Calculated properties

rhombohedral Hf2NbMo3 (R-3m) | PBEsol+D3(BJ) | near-Fermi-level density of states (DOS, window half-width ≈ 0.2 eV) 0.581 states/eV per atom
Ta2Co2Al (P4/mbm), +3% biaxial strain in the (001) plane, other dimensions held | PBEsol (remark: doubtful: the k-mesh, or the interpolation on it, may be too coarse) | near-Fermi-level density of states (DOS, window half-width ≈ 0.2 eV) 0.689 states/eV per atom
tetragonal Ag5Au2 (I4/mmm) | LDA (remark: doubtful: the k-mesh, or the interpolation on it, may be too coarse) | near-Fermi-level density of states (DOS, window half-width ≈ 0.2 eV) 0.238 states/eV per atom
monoclinic Ce2CoGe (P21/m), in the Ce2IrGe lattice | PBEsol | near-Fermi-level density of states (DOS, window half-width ≈ 0.2 eV) 2.385 states/eV per atom | spin polarization near the Fermi level 27.35 % | largest on-site spin moment 0.294 Bohr magnetons
monoclinic Ca4Ni4Al (C2/m), -0.75% biaxial strain parallel to (010) | r²SCAN+rVV10 | near-Fermi-level density of states (DOS, window half-width ≈ 0.2 eV) 0.482 states/eV per atom | strain energy per atom 0.765 meV per atom | direction-averaged in-plane stress σip (positive for tension) -0.840 GPa
ScCuAl4Ge2 (R-3m), +1.2% shear strain between [0001] and [11-20] | vdW-DF2 | near-Fermi-level density of states (DOS, window half-width ≈ 0.2 eV) 0.208 states/eV per atom
orthorhombic CrB (Cmcm) | PBEsol | near-Fermi-level density of states (DOS, window half-width ≈ 0.2 eV) 0.665 states/eV per atom | mean carrier speed at the Fermi energy 3.416 10⁵ m/s
orthorhombic YB2C (Pmma) | mBEEF | near-Fermi-level density of states (DOS, window half-width ≈ 0.2 eV) 0.237 states/eV per atom
orthorhombic TaCoSi (Cmcm) | PBEsol | near-Fermi-level density of states (DOS, window half-width ≈ 0.2 eV) 0.606 states/eV per atom | modulus of rigidity (Hill average) 145.4 GPa | isotropic Young's modulus in the Voigt–Reuss–Hill (VRH) scheme 365.3 GPa | energy relative to the Pnma phase 82.38 meV per atom | Poisson's ratio νH in the Hill approximation 0.256 | isotropic aggregate VP 6.235 km s⁻¹
hexagonal KS (P63/mmc), B4-type starting model | LDA | near-Fermi-level density of states (DOS, window half-width ≈ 0.2 eV) 3.301 states/eV per atom | mean carrier speed at the Fermi energy 0.725 10⁵ m/s
beta1-Cu3Al (Fm-3m), +1.5% biaxial strain in the (110) plane, other dimensions held | r²SCAN+D3(BJ) | near-Fermi-level density of states (DOS, window half-width ≈ 0.2 eV) 0.259 states/eV per atom | mean carrier speed at the Fermi energy 12.20 10⁵ m/s
cubic ScCo2 (Fd-3m), in the UCo2 lattice | optB86b-vdW | near-Fermi-level density of states (DOS, window half-width ≈ 0.2 eV) 1.286 states/eV per atom | spin polarization near the Fermi level -32.11 % | largest on-site spin moment 0.917 Bohr magnetons
TaWGe (P-62m) | MS-B86bl | near-Fermi-level density of states (DOS, window half-width ≈ 0.2 eV) 0.328 states/eV per atom
tetragonal MoRh (P4/mmm), -1.6% biaxial strain parallel to (001) | PBEsol+SOC | near-Fermi-level density of states (DOS, window half-width ≈ 0.2 eV) 0.563 states/eV per atom | mean carrier speed at the Fermi energy 6.972 10⁵ m/s
rhombohedral ReB3 (R-3m), +3% equibiaxial strain in (0001), other strain components zero | SCAN | near-Fermi-level density of states (DOS, window half-width ≈ 0.2 eV) 0.346 states/eV per atom
tetragonal Ti5TaSb2 (P-4m2), uniaxial strain ∥ [001]: -1% | MS2 (remark: doubtful: the average over energy may be far from the value at the Fermi level itself, and can even change the other way) | near-Fermi-level density of states (DOS, window half-width ≈ 0.2 eV) 1.515 states/eV per atom
AlB3N3As (Pm) | r²SCAN+rVV10 | near-Fermi-level density of states (DOS, window half-width ≈ 0.2 eV) 0.127 states/eV per atom
B2 MnPd, -2% biaxial strain parallel to (111) | WC (remark: not the ground state) | near-Fermi-level density of states (DOS, window half-width ≈ 0.2 eV) 0.599 states/eV per atom | spin polarization near the Fermi level -56.11 % | largest on-site spin moment 3.745 Bohr magnetons | strain energy per atom 12.19 meV per atom | direction-averaged in-plane stress σip (positive for tension) -6.616 GPa; vs lab value: unstrained MnPd (CuAuI type, P4/mmm): ordered moment = 4.4 μB (for Mn, 298 K, neutron diffraction)
CsCl-type IrAl, uniaxial strain ∥ [001]: +0.75% | LDA (remark: doubtful: the average over energy may be far from the value at the Fermi level itself, and can even change the other way) | near-Fermi-level density of states (DOS, window half-width ≈ 0.2 eV) 0.349 states/eV per atom
rhombohedral Sc2SbSe (R-3m), -2.4% biaxial strain parallel to (11-20) | r²SCAN-L | near-Fermi-level density of states (DOS, window half-width ≈ 0.2 eV) 0.501 states/eV per atom | mean carrier speed at the Fermi energy 4.721 10⁵ m/s
Ir8Ni (I4/mmm), +1.5% uniaxial strain along [100] | r²SCAN+rVV10 | near-Fermi-level density of states (DOS, window half-width ≈ 0.2 eV) 1.056 states/eV per atom
tetragonal Sc2Pd2Pb (P4/mbm), -3% biaxial strain parallel to (110) | r²SCAN+SOC (remark: doubtful) | near-Fermi-level density of states (DOS, window half-width ≈ 0.2 eV) 0.404 states/eV per atom
Co2NiAl5 (I4mm), +2.4% uniaxial strain along [100] | vdW-DF3-opt2 | near-Fermi-level density of states (DOS, window half-width ≈ 0.2 eV) 0.525 states/eV per atom | strain energy per atom 1.525 meV per atom | longitudinal stress in uniaxial tension (+) or compression (−) 1.906 GPa
tetragonal Pd5GeP (P4/mmm), in the Pd5SnP lattice | r2SCAN | near-Fermi-level density of states (DOS, window half-width ≈ 0.2 eV) 0.461 states/eV per atom | modulus of rigidity (Hill average) 37.08 GPa | isotropic Young's modulus in the Voigt–Reuss–Hill (VRH) scheme 101.9 GPa | elastic stiffness constant C11 181.3 GPa | elastic stiffness constant C12 138.3 GPa | elastic stiffness constant C13 98.63 GPa